Computed values

LDA predicts that orthorhombic KRbCrH₅ (Pmmm, orthorhombic) (remark: not the ground state) has a largest spin moment on one atom of 2.685 μB.
rMS-RPBEl predicts that trigonal HfCrSi₂C₄ (P3m1, trigonal) (on the lattice of HfTaSi2C4) has a largest spin moment on one atom of 2.212 μB.
PBEsol+U gives rhombohedral Ba₂SrMn₂O₈ (R3̄m, rhombohedral) a largest spin moment on one atom of 1.843 μB.
HSE06 gives monoclinic LiLu₂RuO₆ (P2₁/c, monoclinic) (-2.4% uniaxial strain along [010], other dimensions held) a largest spin moment on one atom of 1.826 μB, an energy relative to the unstrained cell of 5.558 meV/atom and a uniaxial stress, positive in tension of -6.850 GPa.
PBEsol predicts that rhombohedral YCrF₆ (R3̄, rhombohedral) (on the lattice of BiCrF6) has a largest spin moment on one atom of 2.495 μB.
WC gives monoclinic Sr₂MnCdO₂Se₂ (Cm, monoclinic) (on the lattice of Sr2MnZnO2Se2) a largest spin moment on one atom of 4.130 μB.
mBEEF predicts that cubic CaMnCr₄Se₈ (F4̄3m, cubic) has a largest spin moment on one atom of 4.422 μB.
r²SCANh predicts that monoclinic Sr₂MnZnO₂Se₂ (Cm, monoclinic) (on the lattice of Sr2MnZnO2S2) has a largest spin moment on one atom of 3.940 μB.